| Crystal | Space group | System | Method | Remark | Result |
|---|---|---|---|---|---|
| Cd5Se2Te4Zn | P3m1 | - | DFT-PBEsol | - | mean atomic volume 31.1 Å^3/atom |
| HfNW2 | P4/nmm | - | rev-vdW-DF2 | doubtful: it includes the strain energy of another functional's geometry | enthalpy of formation -0.92 eV atom⁻¹ |
| Y3HfO | Pm-3m | - | DFT-PBEsol | - | average DOS within approximately ±0.4 eV of the Fermi level 1.074 states/eV per atom |
| Ag2AuBaPt2 | Cccm | - | AM05 | - | average DOS within approximately ±0.4 eV of the Fermi level 0.373 states/eV per atom |
| CsNaZn2AsP | Pm | 2 + 2 superlattice | DFT-HSE06 | - | mean atomic volume 25.7 Å^3/atom |
| AlBBi4In4P2 | C222 | 1 + 1 superlattice | DFT-r2SCAN | - | mean atomic volume 29.7 Å^3/atom |
| As2Mg2Sr | I4/mmm | - | DFT-HSE06 | - | calculated band-gap energy 1.02 eV |
| Mn2Ni3Pt | P4/mmm | - | OFR2 | - | magnetic moment 1.34 Bohr magnetons per atom |
| Cu6Mg4PdPt | R-3m | 1 + 1 superlattice | DFT-r2SCAN | - | average DOS within approximately ±0.4 eV of the Fermi level 0.306 states/eV per atom |
| AlGaN2 | P3m1 | 3 + 3 superlattice | DFT (LDA) | - | m_e* 0.27 m₀ |
| B2 MnRh | - | - | DFT-PBEsol | - | calculated band-gap energy 0.00 eV |
| BaCsSb | P6_3/mmc | - | DFT-r2SCAN | - | hole effective mass (harmonic mean over directions) 0.192 m₀; isotropic shear modulus μ (Hill approximation) 15.46 GPa; modulus of elasticity (Hill average) 37.80 GPa; elastic constant C11 44.60 GPa; elastic constant C12 17.86 GPa; elastic constant C13 11.60 GPa |
| Cd3SSeTe4Zn3 | P1 | 2 + 2 superlattice | DFT-r2SCAN | - | mean atomic volume 29.0 Å^3/atom |
| AuLa2LiO2Te2 | P-4m2 | - | DFT-PBEsol | - | enthalpy of formation -2.12 eV atom⁻¹ |
| ZrTaNbN | P21/m | 2 + 2 superlattice | DFT-PBEsol | - | R(589 nm) 60.36 %; refractive index at a wavelength of 589 nm 2.676; imaginary part of the refractive index at 589 nm 3.673; refractive index at a wavelength of 193 nm 1.607; imaginary part of the refractive index at 193 nm 2.431 |
| CoIrNb2Si2 | P-4m2 | 2 + 2 superlattice | DFT-HSE06 | - | enthalpy of formation -0.73 eV atom⁻¹ |